[r2SCAN+U+rVV10] AgCl₈Cu₂K₃ [C2/m, No. 12]: minimum copper–chlorine bond distance d_min = 2.16 Å, minimum silver–chlorine bond distance d_min = 2.49 Å, minimum potassium–chlorine bond distance d_min = 3.01 Å
[r²SCAN] Ga₂PdY [Cmcm, No. 63]: closest Ga–Ga contact distance = 2.57 Å, minimum palladium–gallium bond distance d_min = 2.65 Å, minimum yttrium–palladium bond distance d_min = 2.93 Å
[r2SCAN+rVV10] Ba₂MnScTe₅ [Cmc2₁, No. 36]: minimum manganese–tellurium bond distance d_min = 2.61 Å, minimum scandium–tellurium bond distance d_min = 2.85 Å, minimum barium–tellurium bond distance d_min = 3.43 Å
[r2SCAN+rVV10] Bi₂La₄Sb [I-42d, No. 122]: minimum lanthanum–antimony bond distance d_min = 3.22 Å, minimum lanthanum–bismuth bond distance d_min = 3.28 Å
[r²SCAN] Nd2Mo4O15 [P-1]: minimum molybdenum–oxygen bond distance d_min = 1.72 Å, minimum neodymium–oxygen bond distance d_min = 2.35 Å
[r²SCAN] BiO₆Rb₂Y₂ [C2/m, No. 12]: minimum bismuth–oxygen bond distance d_min = 2.26 Å, minimum yttrium–oxygen bond distance d_min = 2.28 Å, minimum rubidium–oxygen bond distance d_min = 2.94 Å
[r²SCAN] As₄CoPd [P2/m, No. 10]: minimum cobalt–arsenic bond distance d_min = 2.30 Å, minimum palladium–arsenic bond distance d_min = 2.50 Å
[r2SCAN+rVV10] Tl4TeSe5 [I4/m]: minimum tellurium–selenium bond distance d_min = 2.85 Å, minimum thallium–selenium bond distance d_min = 2.98 Å
[r2SCAN+rVV10] Br₆Cs₅Sr [C2/m, No. 12]: minimum strontium–bromine bond distance d_min = 3.10 Å, minimum cesium–bromine bond distance d_min = 3.59 Å
[r2SCAN+rVV10] C18H16N2PtS2 [Cc]: minimum hydrogen–carbon bond distance d_min = 1.08 Å, minimum nitrogen–carbon bond distance d_min = 1.32 Å, closest C–C contact distance = 1.36 Å, minimum carbon–sulfur bond distance d_min = 1.72 Å, minimum platinum–carbon bond distance d_min = 1.99 Å
[r²SCAN] C₂FeLa [P4₁, No. 76]: closest C–C contact distance = 1.39 Å, minimum iron–carbon bond distance d_min = 1.98 Å, minimum lanthanum–carbon bond distance d_min = 2.74 Å
[r²SCAN] AlPtY₂ [P2₁/m, No. 11]: minimum platinum–aluminum bond distance d_min = 2.71 Å, minimum yttrium–platinum bond distance d_min = 2.88 Å
[r²SCAN] HoLiO₈W₂ [P2/c, No. 13]: minimum tungsten–oxygen bond distance d_min = 1.78 Å, minimum lithium–oxygen bond distance d_min = 2.05 Å, minimum holmium–oxygen bond distance d_min = 2.20 Å
[r2SCAN+U+rVV10] K2Co2Cl7 [P21]: minimum cobalt–chlorine bond distance d_min = 2.22 Å, minimum potassium–chlorine bond distance d_min = 3.03 Å
[r2SCAN+U] NpO₈P₂Sr [Cmce, No. 64]: minimum phosphorus–oxygen bond distance d_min = 1.52 Å, minimum neptunium–oxygen bond distance d_min = 2.21 Å, minimum strontium–oxygen bond distance d_min = 2.61 Å
[r²SCAN] In₂MgS₄ [P4₁22, No. 91]: minimum indium–sulfur bond distance d_min = 2.48 Å, minimum magnesium–sulfur bond distance d_min = 2.57 Å
[r2SCAN+rVV10] Br₃I₃Zr₂ [P-62m, No. 189]: minimum zirconium–bromine bond distance d_min = 2.68 Å, minimum zirconium–iodine bond distance d_min = 2.93 Å
[r²SCAN] WNiRh6 [C2/m]: closest Rh–Rh contact distance = 2.66 Å, minimum nickel–rhodium bond distance d_min = 2.67 Å, minimum tungsten–rhodium bond distance d_min = 2.68 Å
[r²SCAN] LiSe₂Si [P-1, No. 2]: minimum silicon–selenium bond distance d_min = 2.21 Å, minimum lithium–selenium bond distance d_min = 2.72 Å
[r2SCAN+rVV10] Ni₅PtTe₁₂ [C2/m, No. 12]: minimum nickel–tellurium bond distance d_min = 2.56 Å, minimum platinum–tellurium bond distance d_min = 2.67 Å
[r²SCAN] AlF₆H₆KO₂ [Pa-3, No. 205]: minimum oxygen–hydrogen bond distance d_min = 1.02 Å, minimum hydrogen–fluorine bond distance d_min = 1.43 Å, minimum aluminum–fluorine bond distance d_min = 1.81 Å, minimum potassium–fluorine bond distance d_min = 2.70 Å
[r²SCAN] AgS₂Y [Imma, No. 74]: minimum silver–sulfur bond distance d_min = 2.72 Å, minimum yttrium–sulfur bond distance d_min = 2.72 Å
[r2SCAN+rVV10] KNaCdSnS4 [I-4]: minimum tin–sulfur bond distance d_min = 2.39 Å, minimum cadmium–sulfur bond distance d_min = 2.55 Å, minimum sodium–sulfur bond distance d_min = 2.76 Å, minimum potassium–sulfur bond distance d_min = 3.20 Å
[r²SCAN] CoFe₂V [P4/mmm, No. 123]: minimum iron–cobalt bond distance d_min = 2.50 Å, minimum vanadium–iron bond distance d_min = 2.50 Å